Simulation summary

We ran r2SCAN on Cu3As [Pmmn] and found that its dip position in the reflection spectrum is 720 nm and its minimum reflectance of the dip is 59 %.
When RhSe [R3m] is calculated with r2SCAN, the dip position in the reflection spectrum is 620 nm and the minimum reflectance of the dip is 48 %.
We ran r2SCAN on Ca2YMg5 [I4/mmm] and found that its dip position in the reflection spectrum is 420 nm and its minimum reflectance of the dip is 57 %.
When TiWC2 [R-3m] is calculated with r2SCAN, the dip position in the reflection spectrum is 450 nm and the minimum reflectance of the dip is 38 %.